First-principles data

[r²SCAN] C14 YRu2, (10-13) face: specific surface energy = 2.01 J/m2
[r²SCAN] Cs2Hg (P-3m1, no. 164): ΔH_f = -0.12 eV atom⁻¹
[r²SCAN] IrPt2 (P-3m1, no. 164): net magnetic moment μ = 0.00 μB/atom
[r²SCAN+rVV10] Hf2Be2PbTe2 (Cmmm, no. 65): density = 9.75 g/cc, E_compound − E_competing phases = 101 meV per atom, E_coh = 4.65 eV atom⁻¹, Fermi-level density of states = 0.45 per eV per atom
[GGA-PBEsol] LuTiSi (I4/mmm, no. 139): ΔH_f = -0.67 eV atom⁻¹
[r²SCAN] TiSi3C4 (R3m, no. 160), (11-20) face: specific surface energy = 2.73 J/m2
[r²SCAN] Ni2Al3Si (I4/mmm, no. 139), (001) face, ISPIN = 1: work function φ = 4.80 eV
[r²SCAN+D4] Y2GeTe4 (R-3m, no. 166): density = 5.51 g/cc